Simulation summary

Formula & Symmetry & Case & measured & Method & Remark & Result \\
\hline
Cd2SeTe & R-3m & - & - & r2SCAN+rVV10 & - & electronic density of states near the Fermi level (within about 0.2 eV) 0.244 states/eV per atom; average vF 4.189 10⁵ m/s; relative energy E_rel (reference: P4/nmm structure) -1.00 meV per atom \\
L12 PdFe3 & Pm-3m & - & - & DFT (r2SCAN) & - & electronic density of states near the Fermi level (within about 0.2 eV) 1.005 states/eV per atom; degree of spin polarisation around EF -70.74 %; largest atomic spin magnetic moment 3.016 Bohr magnetons \\
Cu2Mn2AsSb & P4mm, No. 99 & ε_[001] = +2.4%, uniaxial & - & DFT-PBEsol & not the ground state & electronic density of states near the Fermi level (within about 0.2 eV) 0.615 states/eV per atom; degree of spin polarisation around EF -34.18 %; largest atomic spin magnetic moment 3.488 Bohr magnetons; E_strained − E_unstrained 2.151 meV per atom; σ (uniaxial, tension positive) 1.587 GPa \\
CaPt5 & P6/mmm, No. 191 & - & - & DFT-PBEsol & - & electronic density of states near the Fermi level (within about 0.2 eV) 0.576 states/eV per atom \\
AuCoIn2Sn6 & C2, No. 5 & - & - & PBE+rVV10L & doubtful & electronic density of states near the Fermi level (within about 0.2 eV) 0.456 states/eV per atom \\
SnSi4CGe4 & R3m, No. 160 & at a pressure of 3 GPa & - & vdW-DF2 & - & electronic density of states near the Fermi level (within about 0.2 eV) 0.060 states/eV per atom \\
VTaCN & P3m1 & - & - & DFT (r2SCAN) & - & electronic density of states near the Fermi level (within about 0.2 eV) 0.650 states/eV per atom; average vF 2.925 10⁵ m/s \\
NiFe & C2/m, No. 12 & - & Fe0.5Ni0.5 (alloy, Fm-3m): ordered moment = 2.6 μB (for Fe, neutron diffraction and magnetometry) & DFT-PBE & - & electronic density of states near the Fermi level (within about 0.2 eV) 0.935 states/eV per atom; average vF 2.743 10⁵ m/s; degree of spin polarisation around EF -64.40 %; largest atomic spin magnetic moment 2.630 Bohr magnetons \\